Computed values

[DFT-PBEsol] BiSO3F (space group P21/m), (010) surface, 10.6 Å film: VBM depth below vacuum = 6.3 eV
[DFT (r2SCAN)] In2La3 (space group Immm): electronic density of states near the Fermi level (within about 0.2 eV) = 0.777 states/eV per atom
[PET-OMat-S (machine-learned potential)] RbCsH2Br3Cl (space group C2): ΔH_f = -1.2 eV/atom
[r²SCAN+D3(BJ)] HgCd4S4Se (space group R3m): directional harmonic mean hole mass ⟨1/m_h*⟩⁻¹ = 0.287 m₀
[DFT (r2SCAN)] Ta4FeZn (space group P4/mcc), (101) surface, 3.9 Å film: electronic density of states near the Fermi level (within about 0.2 eV) = 1.056 states/eV per atom
[DFT-PBEsol] BaNi2Ge (space group R-3m): elastic-constant Debye temperature T_D = 253.3 K
[hybrid DFT (HSE06)] SnSi4 (space group Imm2), In substituting for Sn, 1 in 10: substitution energy E_sub = 0.7 eV
[hybrid DFT (HSE06)] V2Hf2C3N (space group Pmmm), neutral Vac_V center (next to 4 C and 2 N), calculated in a cell of 32 atoms: electronic density of states near the Fermi level (within about 0.4 eV) = 0.349 states/eV per atom
[WC] Ga2BP3 (space group P3m1) (remark: doubtful: it includes the strain energy of another functional's geometry): ΔH_f = -0.2 eV/atom
[HISS] Sc8GeAs5 (space group I-4), neutral V_As center (site 2 of 2), calculated in a cell of 28 atoms: electronic density of states near the Fermi level (within about 0.4 eV) = 0.804 states/eV per atom
[DFT-PBEsol] RbCuO2 (space group C2/c), (100) surface, 15.9 Å film: E_vac − E_CBM = 4.5 eV
[DFT-PBEsol] Bi2Ba2O2Te3 (space group C2/m): bulk modulus = 35 GPa